Computed values

At the r2SCAN+SOC level, Hf substituting for Ca in Ca2Pt7GaSi3 in I-4m2 (1 in 4) (remark: doubtful: it includes the strain energy of another functional's geometry) shows a substitution energy E_sub of 0.67 eV. According to PBEsol, ordered Mg0.5Zn0.25Hg0.25F in P2/m has a cell volume per atom of 16.9 A^3/atom. According to r2SCAN, V_Ba^0 in Ba2MgCu2 in P4/mbm (supercell of 40 atoms) has a mean radial shift ⟨Δr⟩ of the defect's first neighbours (negative if inward) of 0.105 Å and a largest displacement magnitude among host-lattice atoms of 1.476 Å. According to PET-OMat-S+D3(BJ) (machine-learned potential), Ga_Al in aluminum fluoride in Pm-3m (1 out of 16) has a substitution energy E_sub of 4.05 eV. According to HSE06, a (010) slab of Sr2ZnNAs in P21/m (4.0 Å thick film) has a calculated direct gap Eg,dir of 1.449 eV. According to r2SCAN, InGa5NP4As in R3 has a cell volume per atom of 19.7 A^3/atom. According to r2SCAN, a (11-20) slab of Nb3PdS6 in R-3 (11.6 Å thick film) has an E_vac − EF of 5.35 eV. At the HLE16 level, Cd_Tl in CsTlCl2 in R3m (25% Cd doping) shows a net spin magnetic moment per cell of 1 Bohr magnetons and a largest on-site spin moment of 0.399 Bohr magnetons.